Simulation summary

formula, space group, method, direct absorption onset at α = 1 μm⁻¹ [eV], calculated absorption threshold measured from the band-gap energy [eV], direct absorption onset at α = 10 μm⁻¹ [eV], direct-transition absorption coefficient α(589 nm) [per μm], ideal solar conversion efficiency of a 0.5 micron thick PV cell without phonon-assisted absorption [%]
C3H3F3N4, P2_1/c, r2SCAN+rVV10 shifted to the HSE06 gap, 5.54, 0.13, 5.71, 0.00, 0.0
YBiO2F2, P-4m2, r2SCAN shifted to the HSE06 gap with spin–orbit coupling, 3.83, 1.10, 4.18, 0.00, 0.1
Li2IBr, P3m1, r2SCAN+rVV10 shifted to the HSE06 gap, 5.29, 0.12, 6.59, 0.00, 0.0
K3TeF7, Cm, r2SCAN shifted to the HSE06 gap, 5.90, 0.14, 5.93, 0.00, 0.0